Task: estimate the r2SCAN result for a neutral zinc vacancy defect in ordered Hg0.75Zn0.25Se0.5Te0.5 [P1] (32-atom supercell).
Answer: calculated gap between filled and empty levels 0.000 eV

Task: estimate the PBE+D3(BJ) result for an arsenic atom occupying a tellurium lattice site (next to 1 Cd and 3 Zn) in Zn2CdTe3 [P3m1] (16.7% As doping).
Answer: calculated gap between filled and empty levels 0.000 eV

Task: estimate the PBE result for a lead atom occupying a gallium lattice site in GaTlPAs [R3m] (14.3% Pb doping).
Answer: calculated gap between filled and empty levels 0.000 eV

Q: What does WC give for a neutral native germanium interstitial in Ge [P-3m1] (36-atom supercell)?
A: The calculated gap between filled and empty levels is 0.000 eV.

Q: What does PBE give for a bromine atom occupying a sulfur lattice site in a sheet of ordered Ta2Se0.5S0.5 (1 in every 4 substituted)?
A: The calculated gap between filled and empty levels is 0.000 eV.

Task: estimate the PBEsol result for In4GaAs5 [Cm].
Answer: calculated gap between filled and empty levels 0.000 eV

Task: estimate the r2SCAN result for neutral antisite tin on the silicon sublattice in ordered Sn0.375Si0.125Ge0.5 [Cm] (32-atom supercell).
Answer: calculated gap between filled and empty levels 0.000 eV

Q: What does HSE06@PBE give for neutral antisite phosphorus on the aluminum sublattice (next to 1 P and 3 Sb) in ordered AlP0.5Sb0.5 [R3m] (28-atom supercell)?
A: The calculated gap between filled and empty levels is 0.636 eV.

Task: estimate the mBJ result for the neutral copper interstitial in HfZnSb2 [R3m] (28-atom supercell).
Answer: calculated gap between filled and empty levels 0.000 eV

Q: What does HSE06 give for an antimony atom occupying an arsenic lattice site (site 2 of 5) in ordered In0.2Ga0.8As [Cm] (1 in every 15 substituted)?
A: The calculated gap between filled and empty levels is 0.088 eV.

Task: estimate the PBEsol result for an indium atom occupying a tin lattice site (next to 6 Te) in Sn2GeSeTe2 [P3m1] (1 in every 8 substituted).
Answer: calculated gap between filled and empty levels 0.000 eV

Q: What does PBEsol give for Sc2YN3 [Immm]?
A: The calculated gap between filled and empty levels is 0.000 eV.